Calculated properties

r2SCAN meta-GGA gives SrCuAlSi2 [I-4m2] a D_calc of 4.219 g/cm3, a mean distance to the closest neighbouring atom of 2.624 Å, an a-axis lattice constant of 4.241 Å, a unit-cell parameter c of 10.25 Å and a mean distance d_avg of the 16 nearest atoms from the Sr site of 3.281 Å.

LAK predicts that YIrAl2 [Cmcm, #63] (remark: doubtful: it includes the strain energy of another functional's geometry) has a formation energy per atom of -0.97 eV/atom.

DFT (PBEsol) predicts that ZrPtGe2 [P4/nmm, #129] (in the ZrCoGe2 lattice) has a density of states N(E) averaged over approximately E_F ± 0.2 eV of 0.399 states/eV per atom.

r2SCAN meta-GGA gives zinc selenide (+2% equibiaxial strain in (110)) an average lattice thermal conductivity at 300 K of 16.72 W m⁻¹ K⁻¹ and a lattice thermal conductivity (κ_xx + κ_yy + κ_zz)/3 at 300 K with one isotope per element of 17.82 W m⁻¹ K⁻¹. Experimentally, unstrained ZnSe (sphalerite, F-43m) has a thermal conductivity of 19 W/(m K).